Calculated properties

1. wurtzite Al₀.₆₇Sc₀.₃₃N(0001) capacitor with short-circuited Pt(111) electrodes, 8 cation planes thick, ordered alloy with zigzag chains of the rarer cation, at -1% biaxial strain, fcc Pt strained to fit the film, abrupt single-domain model: RPBE on r²SCAN+rVV10 geometries (remark: not checked against measurements) out-of-plane electric field E_film (negative if opposed to the polarization P) 1.9 MV/cm
2. oxidative addition Co(CO)₂(NO)(g) + NH₃(g) → CoH(NH₂)(CO)₂(NO)(g): transition-state theory with Eckart tunneling on ωB97M-V//ωB97X-D3(BJ) (remark: this method missed its lab check on rates; spin-contaminated; may be far slower at low pressure) log10 of the high-pressure-limit rate constant (cm³ molecule⁻¹ s⁻¹) at 100 °C -33.4, log10 of the high-pressure-limit rate constant (cm³ molecule⁻¹ s⁻¹) at 200 °C -29.1, log10 of the high-pressure-limit rate constant (cm³ molecule⁻¹ s⁻¹) at 300 °C -26.3, log10 of the high-pressure-limit rate constant (cm³ molecule⁻¹ s⁻¹) at 400 °C -24.2
3. amorphous indium gallium zinc oxide with an atomic ratio of In:Ga:Zn = 2:2:1, Ga atom (bonded to 5 O; 3.83 Å from the defect) at interstitial H (charge +1; as a hydroxyl; nearest metals Ga at 2.3 Å, Ga at 2.4 Å, Ga at 2.6 Å, Zn at 2.7 Å and In at 2.7 Å): LAK on r²SCAN geometries (remark: such values missed their lab check; a learned potential made the glass) ⁷¹Ga quadrupolar coupling constant C_Q -9.0 MHz
4. gas-phase dissociative ionization e⁻ + GeCl2(NHMe2) → GeCl2⁺ + HNMe2 + 2 e⁻: B2GP-PLYP-D3(BJ)//ωB97X-D3(BJ) (remark: not checked against measurements) 0 K thermochemical threshold energy 11.29 eV
5. the (11-22)[1-100] symmetric tilt grain boundary in AlB2-type TiB2: r²SCAN + Landauer transport (remark: this method missed its lab check on pure metals' clean boundaries) ASR (area-specific resistance) 4.37 fΩ m², ⟨R⟩, average electron reflection probability 58.8 %, conductance per area from the Landauer formula 0.1345 ×10¹⁵ S/m²
6. an extra Cu atom in amorphous SiO2, charge 0, mean over cells: PBEsol on r²SCAN geometries (remark: not checked against measurements; a learned potential made the glass) effective migration barrier over 10 Å, measured from the lowest site 0.46 eV
7. N_Te–V_Te complex with both defects in the same Te plane of free-standing monolayer 2H-MoTe₂: HSE06 (remark: the defect holds the carrier little better than the perfect sheet does; such values missed their lab check) trap level Et − Ev (1−/2−) 1.69 eV, trap depth Ec − Et (1−/2−) -0.12 eV, Fermi-level position of the -1/-2 charge-state transition, with the vacuum level as zero -3.52 eV
8. vacant O site at the 180° domain wall lying in the (100) plane of the polar o-phase (Pca2₁) of Hf₀.₅Zr₀.₅O₂, with the tetragonal pattern reversed and the polar layers in register, cations ordered in planes that alternate along c, charge +2, defect at (0.25, 0.25, 0.25) of the non-polar parent's cell, 4-fold O site, one defect per 51 Å² of wall: HSE06 on r²SCAN+rVV10 geometries (remark: not checked against measurements; the wall slides freely from some places; uncorrected for its images' field, which can attract the wall) energy of attraction between the defect and the domain wall (negative if they repel) 0.422 eV
9. fluorinated monoclinic HfO₂(-111) surface (18.3 F/nm²), intact adsorbed EtOH, coverage 0.76 per nm²: r²SCAN on r²SCAN+rVV10 geometries (remark: the surface is metastable, as it has a lower form; a bond of the surface opens) vacuum level (VL) shift due to the adsorbate, referenced to the adsorbate-free surface -0.62 eV
10. the gas-phase dissociation SbH2(OiPr)⁺ → SbH2⁺ + OiPr: ωB97M-V//ωB97X-D3(BJ) (remark: not checked against measurements; the ion is at best metastable) dissociation energy D_0 2.59 eV
11. perovskite-phase BaTiO₃ with 1 magnesium and 2 tantalum co-substituted for titanium in every 8 formula units, lowest arrangement found, stress-free, space group Cm, pseudocubic axes a ≤ b ≤ c, single domain at 0 K and fixed strain: LDA (remark: the same calculation in r2SCAN+rVV10 missed its lab check; the cell is polar, so this may be a frozen ferroelectric's response) smallest eigenvalue of the static dielectric tensor 58.4, intermediate principal static dielectric constant 68.8, max. principal static k-value 87.6
12. the gas-phase dissociative electron attachment e⁻ + Hf(NMe2)3(OH) → Hf(NMe2)3 + OH⁻: B2GP-PLYP-D3(BJ)//ωB97X-D3(BJ) (remark: not checked against measurements) 0 K thermochemical threshold energy 4.08 eV
13. Σ59 (7-13)[11-2] symmetric tilt grain boundary in rock-salt TaC: PBEsol (remark: not checked against measurements) GB energy 2.463 J/m^2
14. N_O at the 180° domain wall on (010) in polar orthorhombic Hf₀.₅Zr₀.₅O₂ (space group Pca2_1), with the tetragonal pattern kept and the polar layers in register, cations ordered in planes that alternate along c, charge -1, defect at (0.25, 0.75, 0.25) of the non-polar parent's cell, 3-fold O site, one defect per 53 Å² of wall, wall moving with oxygen staying in its cation tetrahedron: r²SCAN on r²SCAN+rVV10 geometries (remark: not checked against measurements) Eb of the pristine domain wall (same wall area) 0.158 eV
15. Al₂O₃(1-102) (α phase, hydroxylated, terminal OH: 4.1 nm⁻², bridging OH: 4.1 nm⁻²), surface Al atom (bonded to 5 O; 1.8 Å below the surface's top heavy atom; one of 5 alike): PBEsol ΔSCF on r²SCAN+rVV10 geometries ΔBE(Al 2p3/2) vs. the substrate peak 0.48 eV
16. beta-Si3N4 in P63/m, interstitial Si, charge +1, spin 1/2, about S6 symmetry, nucleus: Si with 6 N at 2.51 to 2.53 Å and 6 Si at 2.84 to 2.85 Å, part of the defect and with the most spin: HSE06 integrated spin magnetization in the atom's Voronoi volume 0.667 electrons, local s-channel spin population (PAW-sphere projection) -0.008 electrons, p-projected spin magnetization within the atom's PAW sphere 0.277 electrons, Nd↑ − Nd↓ in the atom's PAW sphere 0.003 electrons